First-principles data

DFT-r2SCAN gives Mo3V2Ta2 [C2/m] a tantalum 5d density of states at the Fermi energy per eV per tantalum atom of 0.63, a vanadium 3d density of states at the Fermi energy per eV per vanadium atom of 1.10 and a molybdenum 4d density of states at the Fermi energy per eV per molybdenum atom of 0.47.
DFT-r2SCAN predicts that SrPtSi [P213] has a bulk modulus B0 of 88 GPa.